Calculated properties

compound & symmetry & case & functional & remark & result \\
\hline
first transition state in the aqueous cleavage of the Si-O bond of Si(OH)3-OH by water (helped by H2PO4⁻) & - & 3 further explicit waters, etchant at 1 mol/L, associative path; at this point: Si-O forms and H transfer & ωB97M-V/SMD//B3LYP-D4 & - & Si-O Wiberg bond order (bond to the leaving group) 0.71; intrinsic atomic orbital charge on the central Si 1.87 e; intrinsic atomic orbital charge on the leaving O -0.92 e; Si-O Wiberg bond order (forming bond) 0.46 \\
gaseous OMCTS & - & name: octamethylcyclotetrasiloxane & binary-encounter-Bethe (BEB) theory on G0W0 levels//ωB97X-D3(BJ) & not checked against measurements & total electron-impact ionization cross section at 12 eV 0.698 Å²; total electron-impact ionization cross section at 15 eV 4.48 Å²; total electron-impact ionization cross section at 20 eV 14.6 Å²; total electron-impact ionization cross section at 30 eV 29.1 Å²; total electron-impact ionization cross section at 50 eV 40.9 Å²; total electron-impact ionization cross section at 70 eV 43.5 Å² \\
reaction Ir(C2H4)2(acac)* → Ir(C2H4)(acac)* + C2H4* on Ir(111) precovered with 7.4 Si per nm² & - & 1.61 nm² cell, acac: acetylacetonate & harmonic transition-state theory on rev-vdW-DF2 & this method missed its lab check on clean surfaces' barriers; the surface itself rearranges; may be too fast, as any rise to the separated fragments isn't counted & log10 of the forward rate constant in s⁻¹ (200 °C) 2.2; log10 of the forward rate constant in s⁻¹ (300 °C) 4.2; log10 of the forward rate constant in s⁻¹ (400 °C) 5.5; log10 of the reaction probability per collision from the gas (300 °C) 0.0 \\
aqueous-phase SiF₃-Si(SiH₃)₂GeH₃ & - & starting species, no attack yet on the dash-marked bond & ωB97M-V/SMD//B3LYP-D4 & - & Si-Si Wiberg bond order (bond to the leaving group) 0.93; intrinsic atomic orbital charge on the central Si 1.72 e; intrinsic atomic orbital charge on the leaving Si -0.25 e; HOMO energy -9.889 eV; LUMO energy (may be a diffuse state) 0.797 eV \\
rhombohedral perovskite LaAlO₃ & - & Cr on the Al site, lowest-energy configuration for each charge state & HSE & rough, as the host's stress is far from linear; not checked against measurements & relaxation volume (charge 0) 4.4 Å³ \\
baddeleyite-type HfO₂ & - & defect pair of F on the O site and La on the Hf site, charge +1, spin 1/2, on the O site with 3 Hf at a mean 2.08 Å, about C1 symmetry, nucleus: Hf with 7 O at 2.03 to 2.23 Å, 3.11 Å from the atom with the most spin & r2SCAN on HSE06 geometries & the isotropic part lacks core polarization & isotropic ¹⁷⁷Hf hyperfine coupling a -7.75 MHz; axial ¹⁷⁷Hf hyperfine coupling b (A∥ = a + 2b) -0.36 MHz \\
wurtzite AlN with Ca on 16.7% of the cation sites and Si on 16.7% of the cation sites & - & (0001) film at 0% biaxial strain, one quasi-random Al32Ca8Si8N48 cell, uniform polarization reversal through the layered hexagonal structure & r2SCAN+rVV10 & - & volume per cation site (at the transition state) 20.64 Å³; c/a ratio (at the transition state) 1.481; computed band gap (at the transition state) 3.02 eV \\
O vacancy near the Al₂O₃/As-terminated GaAs(001) interface & - & 2.5 Å into the amorphous Al2O3 from interface 1, the upper As-terminated (001) face of GaAs against Al2O3, total charge +1, reaction: H in the O vacancy → the vacancy + H on a nearby anion & r2SCAN + harmonic transition-state theory & one path at one site in one model; the products have a lower arrangement; only H's modes are counted; no tunnelling; not checked against measurements & kinetic isotope effect on the reverse rate, hydrogen over deuterium (at 125 °C) 3.4; kinetic isotope effect on the reverse rate, hydrogen over deuterium (at 400 °C) 2.2 \\
rutile SnO₂ & P4₂/mnm & defect pair of In on the Sn site and Sb on the Sn site, charge +1, spin 1/2, about Cs symmetry, nucleus: Sn with 6 O at 2.07 to 2.08 Å, 3.7 Å from the atom with the most spin & HSE & the isotropic part lacks core polarization & isotropic ¹¹⁹Sn hyperfine coupling a 12.1 MHz; axial ¹¹⁹Sn hyperfine coupling b (A∥ = a + 2b) -0.45 MHz \\
the reaction N2O* → NO* + N* on Mo(110) precovered with 1.7 PhEt per nm² & - & 1.75 nm² cell, PhEt: ethylbenzene & RPBE//rev-vdW-DF2 & not checked against measurements; it may split as it lands; the search may have missed a lower arrangement of the layer & reaction energy (each species adsorbed separately) -2.11 eV \\
BAs (F-43m) with Zn on 6.25% of the B sites (2.3×10²¹ cm⁻³) & - & periodic array of neutral dopants, at the undoped r2SCAN lattice, no spin-orbit coupling & LAK on r2SCAN geometries & not checked against measurements & Fermi level below the valence band edge (undoped host with as many holes in jellium) 0.587 eV \\
gold substituting for silicon with added hydrogen close to the interface between Si₄O₅N₂ and Si(001) & - & located in Si, interface 1 at a distance of 3.4 Å & HSE & one site in one model; not checked against measurements & binding energy (positive if bound) relative to interstitial H 5.5 Å into the Si (Fermi level at the VBM of Si) 0.81 eV; binding energy (positive if bound) relative to interstitial H 5.5 Å into the Si (Fermi level at mid-gap of Si) 1.42 eV; binding energy (positive if bound) relative to interstitial H 5.5 Å into the Si (Fermi level at the CBM of Si) 1.23 eV \\
monoclinic ZrO2 & P21/c & vanadium (V, which isn't a vacancy) on Zr's site, net spin 1 μB at charge 0 and 2 μB at charge -1 & HSE & the host also self-traps holes; such energies were too low in their lab check & vertical emission energy if radiative (hole capture at charge -1) 1.38 eV; vertical photoionization energy (hole release from charge 0) 3.97 eV \\
amorphous InGaZnO4 & - & In atom (bonded to 5 O; 3.91 Å from the defect) at an O vacancy holding one H (charge -1; as H on metal; the missing O was bonded to 3 In and 1 Zn; nearest metals In at 1.7 Å, Zn at 1.7 Å, In at 2.1 Å, In at 2.5 Å and Ga at 3.6 Å) & r²SCAN & such values missed their lab check, which had only other elements; a learned potential made the glass; it may ionize in a larger cell; metals trap two of the electrons, and in HSE06 such forms are almost never as stable as charge +1 & quadrupole coupling C_Q of ¹¹⁵In 277 MHz; field-gradient asymmetry η 0.29 \\
SiO2 on Si(001) under 1.5% biaxial compression & - & Si atom (bonded to 4 O at 1.61 to 1.62 Å; bonded to the added O; 3.4 Å into the amorphous SiO2 from the interface) at interstitial O (charge -1; spin moment 1 μB; 4.1 Å into the amorphous SiO2 from the interface) in a stack & HSE06 ΔSCF & atoms' shifts narrowly missed their lab check; one small model of the interface; the mean of any spin-split line; includes a wider rearrangement of the stack; atoms move off their sites; a lower structure may be missing; the frozen core made Si's shifts 12% too large in test molecules; includes this model's interface dipole; not converged with the cell's size & core-level Si 2p binding-energy shift (relative to the mean line inside the Si without the defect) 3.40 eV \\
bare Ag(111) & - & ordered monolayer of the thiol C12H23F3S (R-SH → RS* + ½ H2, R = 12,12,12-trifluorododecyl), 4.63 molecules per nm², 1 per cell & optB88-vdW on rev-vdW-DF2 geometries & not checked against measurements; without the metal adatoms that real thiolates bind & reaction energy per molecule (from the uncoated surface and the gas, negative if favourable) -2.15 eV \\